- NiCl2 + Si2H6 → NiHCl + SiH3SiH2Cl (gas-phase ligand exchange): ωB97X-D3(BJ) reaction entropy at 298 K and 1 bar 31.5 J/(mol K), zero-point contribution to the reaction enthalpy -4.7 kJ/mol
- gas-phase protolysis TiCpCl3 + CH3OH → Ti(CH3O)CpCl2 + HCl: ωB97X-D3(BJ) reaction entropy at 298 K and 1 bar -24.7 J/(mol K), zero-point contribution to the reaction enthalpy -10.3 kJ/mol
- gas-phase reaction MoCl5 + Si(OCH3)(OSiH3)3 → Mo(CH3O)Cl4 + SiCl(OSiH3)3, second reactant: a molecular model of a methoxy group; surface modeled: silica: ωB97X-D3(BJ) reaction entropy at 298 K and 1 bar 13.3 J/(mol K), zero-point contribution to the reaction enthalpy -1.5 kJ/mol
- gas-phase reaction Hf(CH3O)3Cp + Si(O)(OSiH3)2 → Hf(OSi(OSiH3)2(cyclo[CHCHCHCHCH]))(CH3O)3, second reactant: a molecular model of a silanone, which is an Si=O; surface modeled: silica: ωB97X-D3(BJ) reaction entropy at 298 K and 1 bar -198.3 J/(mol K), zero-point contribution to the reaction enthalpy 4.6 kJ/mol
- BF3 + BCl3 → BClF2 + BCl2F (gas-phase ligand exchange): ωB97X-D3(BJ) reaction entropy at 298 K and 1 bar 18.9 J/(mol K), zero-point contribution to the reaction enthalpy -0.2 kJ/mol
- the gas-phase oxidative addition Ir(acac)(CO)2 + N2H4 → Ir(acac)(NH2)2(CO)2, acac: acetylacetonate: ωB97X-D3(BJ) reaction entropy at 298 K and 1 bar -154.4 J/(mol K), zero-point contribution to the reaction enthalpy -3.4 kJ/mol
- gas-phase reaction Hf(CH3O)(MeCp)2(CH3) + cyclo[NHSiH2NHSiH2] → Hf(NHSiH2NHSiH2CH3)(CH3O)(MeCp)2, second reactant: a molecular model of a silazane ring of two Si; surface modeled: silicon nitride: ωB97X-D3(BJ) (remark: a structure keeps a stray imaginary mode) reaction entropy at 298 K and 1 bar -178.7 J/(mol K), zero-point contribution to the reaction enthalpy 8.7 kJ/mol
- gas-phase reaction Si(CH3)3(OCH3) + SiH(OSiH3)3 → SiH(CH3)3 + Si(OCH3)(OSiH3)3, second reactant: a molecular model of a hydride; surface modeled: silica: ωB97X-D3(BJ) reaction entropy at 298 K and 1 bar 5.8 J/(mol K), zero-point contribution to the reaction enthalpy -1.0 kJ/mol